Calculated properties

## gaseous YS, name: yttrium monosulfide
ωB97M-V//ωB97X-D3(BJ) results
Y 5s character of the vertically ionized orbital: 82 %
Y 4d character of the vertically ionized orbital: 6 %
ionized-orbital character not attributable to occupied free-atom shells (vertical ionization): 9 %
√⟨r²⟩ of the orbital emptied upon vertical ionization: 2.1 Å